Ti6W3CoNi2 in Cmmm by r²SCAN (remark: doubtful: a missing or small moment may come from starting with too little spin, or none) => excess enthalpy over a mechanical mixture of P4/mmm Ti₂WCo and P4/mmm Ti₂WNi 14.35 meV/atom